DFT results

Formula; Space group; Method; Energy of formation [eV per atom]
Zn8O2(AsO3)(BO3)2(OH)3; C2; r2SCANh; -1.59
NiAu(CN)4; Cmcm; r2SCAN+rVV10; 0.57
CoRu5Al6; Cmmm; DFT (r2SCAN); -0.68
HoCuAl; P-62m; DFT (r2SCAN); -0.51
LaAgCdAs2; P3m1; r2SCAN+rVV10; -0.83
Pd-Ag-Sn compound PdAg2Sn4; C2/m; r2SCAN+rVV10; -0.07
Pt2MnSi; Cmcm; DFT (r2SCAN); -0.73
Ga9As8N; P1; hybrid DFT (HSE06); -0.37
barium palladium indium silicide (BaPdIn2Si); I4mm; DFT (r2SCAN); -0.59
Ho-Au compound HoAu4; I4/m; DFT (r2SCAN); -0.64
Rb2SnO6H6; R-3; r2SCAN+rVV10; -1.48
Zr-Pd-Cu compound Zr4PdCu3; Cm; DFT (r2SCAN); -0.27